DFT results

HSE06 gives the Σ35 (513)[11-2] symmetric tilt grain boundary in diamond-cubic Si (remark: from thin grains and few k-points, so it can be tenths of an eV off) a calculated energy gap of 1.41 eV, a highest occupied state energy referenced to the bulk valence-band maximum of -0.03 eV and a lowest unoccupied level relative to the bulk CBM of 0.24 eV.
r2SCAN predicts that an ordered alloy with B substituting for 1 of 8 Al atoms in aluminum nitride (AlN) (P63mc) (wurtzite structure, neutral Al7BN8 cell of symmetry P3m1, in shear on (10-10) along [-12-10], other stresses relaxed) (remark: on a coarse k-mesh that may miss the band edges) has an Eg at the highest stress reached in r2SCAN (highest filled to lowest empty state, 0 if the impurity supplies carriers) of 4.13 eV.
HSE06 on r²SCAN geometries predicts that Ge (Fd-3m) (in compression along [111], other stresses relaxed) (remark: on a coarse k-mesh that may miss the band edges) has a band-gap energy at the highest point of the r2SCAN stress–strain curve of 0.00 eV.